Calculated properties

Crystal	Case	Method	Remark	Net spin on the atom (in its Voronoi cell) [electrons]
silicon (Si)	Ge–vacancy pair (GeSi–VSi), charge +1, spin 1/2, about Cs symmetry, nucleus: Si with 3 Si at 2.34 Å, with the most spin	DD-PBE0 on HSE06 geometries	sensitive to the k-mesh	0.483